Formula	Space group	Theory	Remark	Result
CsRbMg<sub>2</sub>Bi<sub>2</sub>	P4mm, No. 99	r2SCAN	-	θ<sub>D</sub> from elastic constants 145.8 K
Nb<sub>2</sub>ZrTaW<sub>4</sub>Si<sub>4</sub>	Amm2, No. 38	PBEsol	-	θ<sub>D</sub> from elastic constants 416.5 K
Ga<sub>4</sub>AlP<sub>2</sub>As<sub>3</sub>	Imm2, No. 44	PET-MAD-S 1.6 (machine-learned potential)	-	θ<sub>D</sub> from elastic constants 366.8 K
K2TeCl4I2	I4/m	PBEsol	-	θ<sub>D</sub> from elastic constants 119.5 K
Mg<sub>3</sub>Al<sub>2</sub>S<sub>6</sub>	R3, No. 146	PBEsol	-	θ<sub>D</sub> from elastic constants 339.8 K
FrCu3S2	P-3m1	PBEsol	-	θ<sub>D</sub> from elastic constants 153.9 K
Ru2BC3	Fmm2	PBEsol	-	θ<sub>D</sub> from elastic constants 656.1 K
LiCrS<sub>2</sub>	C2/m, No. 12	PET-OMat-S (machine-learned potential)	-	θ<sub>D</sub> from elastic constants 447.5 K
YAlCO	R-3m, No. 166	PBEsol	-	θ<sub>D</sub> from elastic constants 683.4 K
KRhSe<sub>2</sub>	R-3m, No. 166	PBEsol	-	θ<sub>D</sub> from elastic constants 275.8 K
In<sub>3</sub>Al<sub>2</sub>AsSb<sub>4</sub>	C2, No. 5	MACE-MPA-0+D3(BJ) (machine-learned potential)	-	θ<sub>D</sub> from elastic constants 210.8 K
In5AlNAs5	Cm	PET-OMat-S (machine-learned potential)	-	θ<sub>D</sub> from elastic constants 252.2 K
Cu3Ni3Cd2	Pmmm	r2SCAN	-	θ<sub>D</sub> from elastic constants 348.6 K
CaHgGe	Pnma, No. 62	PET-MAD-S 1.6 (machine-learned potential)	-	θ<sub>D</sub> from elastic constants 220.3 K
Sc<sub>2</sub>MnAuC	P4/mmm, No. 123	r2SCAN	not the ground state; doubtful	θ<sub>D</sub> from elastic constants 428.0 K
CsRb<sub>3</sub>Gd<sub>4</sub>S<sub>8</sub>	R-3m, No. 166	r2SCAN	-	θ<sub>D</sub> from elastic constants 261.0 K
B2 PuSe	-	r2SCAN	-	θ<sub>D</sub> from elastic constants 211.8 K
Li2CdGeS3Se	Cm	PBEsol	-	θ<sub>D</sub> from elastic constants 258.8 K
PdSiS	Pca2<sub>1</sub>, No. 29	PBEsol	-	θ<sub>D</sub> from elastic constants 452.3 K; hole effective mass m<sub>h</sub>* harmonically averaged over directions 0.366 mₑ
NaLiTa<sub>2</sub>S<sub>4</sub>	P-3m1, No. 164	r2SCAN	-	θ<sub>D</sub> from elastic constants 397.0 K
PtCuPTe<sub>2</sub>	Cmc2<sub>1</sub>, No. 36	r2SCAN	-	θ<sub>D</sub> from elastic constants 259.1 K
YSc4InN6	P3m1	PBEsol	-	θ<sub>D</sub> from elastic constants 711.1 K
KH<sub>2</sub>OCl	Pmma, No. 51	r2SCAN	-	θ<sub>D</sub> from elastic constants 243.1 K
SrCaNI	R-3m, No. 166	BEEF-vdW	-	θ<sub>D</sub> from elastic constants 274.2 K